First-principles data

We ran TASK on a Ga vacancy near the Al2O3/As-terminated In0.5Ga0.5As(001) interface (8.4 Å into the In0.5Ga0.5As from interface 2, the lower As-terminated (001) face of In0.5Ga0.5As against Al2O3, at a site bonded to 4 As) (remark: one site in one model; shallow levels aren't counted; the defect moves or rebonds away from this site) and found that its q(EF = E_VBM), In0.5Ga0.5As is 1 e and its stable charge state at the CBM of In0.5Ga0.5As is -3 e.